SCAN predicts that IrGa [R-3m] has a density of states within about 0.2 eV of the Fermi level of 0.571 states/eV per atom and a mean Fermi velocity of 6.694 10⁵ m/s.